Calculated properties

Rb2ZnGeSe4 [I-42m], P substituting for Se, 1 in 16 by HSE => length of lattice vector a 8.352 angstrom, c 6.659 angstrom, ⟨d<sub>NN</sub>⟩ (dopant site, 2-fold coordination) 2.370 angstrom, change in average atomic volume -0.131 %
HfNb<sub>2</sub>Si<sub>2</sub>C<sub>5</sub> [Cm], Nb-site Ta (site 2 of 2), on 1 of 6 sublattice sites by GGA-PBEsol => length of lattice vector a 5.663 angstrom, b-axis lattice constant 3.270 angstrom, c 13.99 angstrom, ⟨d<sub>NN</sub>⟩ (dopant site, 4-fold coordination) 2.065 angstrom, change in average atomic volume -0.006 %
Ta<sub>2</sub>Te<sub>3</sub>, Te-site S (site 2 of 3) in a sheet, on 1 of 18 sublattice sites by r²SCAN => length of lattice vector a 3.494 angstrom, b-axis lattice constant 20.59 angstrom, thickness excluding van der Waals radii 4.876 angstrom, ⟨d<sub>NN</sub>⟩ (dopant site, 3-fold coordination) 2.451 angstrom, relative change in area per atom 0.083 %
Ba<sub>2</sub>YPd<sub>3</sub>Sb<sub>4</sub> [C222] by r²SCAN => length of lattice vector a 6.720 angstrom, b-axis lattice constant 6.727 angstrom, c 11.80 angstrom
Nb<sub>3</sub>MnS<sub>6</sub> [P6<sub>3</sub>22], Mn-site Cu, on 1 of 4 sublattice sites by r²SCAN => length of lattice vector a 5.824 angstrom, c 12.47 angstrom, ⟨d<sub>NN</sub>⟩ (dopant site, 6-fold coordination) 2.460 angstrom, change in average atomic volume -0.738 %
Ba<sub>2</sub>ZrGeO<sub>6</sub> [Fm-3m], Ge-site Ti, on 1 of 4 sublattice sites by r²SCAN => length of lattice vector a 8.115 angstrom, ⟨d<sub>NN</sub>⟩ (dopant site, 6-fold coordination) 1.973 angstrom, change in average atomic volume 1.012 %
Ir<sub>2</sub>Co<sub>3</sub> [P-6m2], Ir-site Ni (site 1 of 2), x_Ni = 8.33% by GGA-PBEsol => length of lattice vector a 2.610 angstrom, c 20.35 angstrom, ⟨d<sub>NN</sub>⟩ (dopant site, 12-fold coordination) 2.568 angstrom, change in average atomic volume -1.139 %
Sr<sub>2</sub>In<sub>2</sub>O<sub>5</sub> [C2/m] by HSE => length of lattice vector a 11.64 angstrom, b-axis lattice constant 4.100 angstrom, c 6.703 angstrom, crystal density 6.072 g/cm³, mean distance to the closest neighbouring atom 2.218 angstrom, β (conventional cell) 124.0 deg
Rb2NaAsF6 [Fm-3m], Mg substituting for Na, 1 in 4 by r²SCAN => length of lattice vector a 8.617 angstrom, ⟨d<sub>NN</sub>⟩ (dopant site, 6-fold coordination) 1.992 angstrom, change in average atomic volume -0.410 %
Ga<sub>3</sub>AlAs<sub>3</sub>Sb [R3m], As-site P (site 2 of 3), on 1 of 12 sublattice sites by r²SCAN => length of lattice vector a 4.085 angstrom, c 40.06 angstrom, ⟨d<sub>NN</sub>⟩ (dopant site, 4-fold coordination) 2.422 angstrom, change in average atomic volume -0.713 %
Hf<sub>5</sub>ZrN<sub>6</sub> [R32] by r²SCAN => length of lattice vector a 5.457 angstrom, c 16.31 angstrom
AgPb2ClBr4 [C2/m], Bi substituting for Pb, 1 in 6 by r²SCAN => length of lattice vector a 13.62 angstrom, b-axis lattice constant 4.169 angstrom, c 9.872 angstrom, ⟨d<sub>NN</sub>⟩ (dopant site, 8-fold coordination) 3.346 angstrom, change in average atomic volume 7.888 %
Nb<sub>4</sub>O<sub>5</sub> [P4<sub>2</sub>/nmc], Nb-site Ru, on 1 of 16 sublattice sites by r²SCAN => length of lattice vector a 6.622 angstrom, c 4.850 angstrom, ⟨d<sub>NN</sub>⟩ (dopant site, 5-fold coordination) 2.150 angstrom, change in average atomic volume -0.363 %
Pt<sub>28</sub>BiSi<sub>41</sub> [P-6] by r²SCAN => length of lattice vector a 10.39 angstrom, c 12.05 angstrom
half-Heusler ZrPdGe by r²SCAN => length of lattice vector a 6.133 angstrom
Ga<sub>7</sub>BAs<sub>4</sub>Sb<sub>4</sub> [P1], As-site Sn (site 1 of 4), on 1 of 8 sublattice sites by r²SCAN => length of lattice vector a 4.091 angstrom, b-axis lattice constant 7.107 angstrom, c 14.38 angstrom, ⟨d<sub>NN</sub>⟩ (dopant site, 4-fold coordination) 2.565 angstrom, change in average atomic volume 1.454 %